Formula & Case & Functional & Remark & Result \\
\hline
CH2 adsorbate on the clean (111) surface of iridium & non-dissociative adsorption, θ = 0.98 nm⁻² & rev-vdW-DF2 & at best metastable, as a reacted form is lower in r2SCAN+rVV10 & shortest interfacial C-Ir bond, adsorbate C to substrate Ir 2.07 Å \\
CH2CCH/IrAl(110) with mixed Al/Ir termination & - & rev-vdW-DF2 & - & nearest-neighbour C_ads–Ir_surf distance 2.07 Å; nearest-neighbour C_ads–Al_surf distance 2.29 Å; r_max(C–H), adsorbate-internal bonds 1.10 Å; maximum C–C bond distance in the adsorbate 1.43 Å \\
CNH adsorbed on Si-terminated IrSi(011) (axes b < a < c) & - & rev-vdW-DF2 & - & nearest-neighbour C_ads–Ir_surf distance 2.00 Å; nearest-neighbour C_ads–Si_surf distance 2.39 Å; nearest-neighbour N_ads–Si_surf distance 1.88 Å; carbon–nitrogen bond length in the adsorbate 1.32 Å; nitrogen–hydrogen bond length in the adsorbate 1.03 Å \\